Within RPBE, ordered Ga0.5Al0.5P0.5Sb0.5 in R3m is found to have a D(E) averaged from about 0.2 eV below to about 0.2 eV above EF of 0.028 states/eV per atom.